Calculated properties

Calculations on a $\mathrm{Cl_{O}}$ center in β-antimony tetroxide (C2/c, #15) (Wyckoff site 8f, x = 0.19, y = 0.45, z = 0.68) with r²SCAN with HSE06 band edges yield a number of singly occupied orbitals in the +1 charge state of 0.00, a number of singly occupied orbitals in the 0 charge state of 1 and a number of singly occupied orbitals in the -1 charge state of 0.00.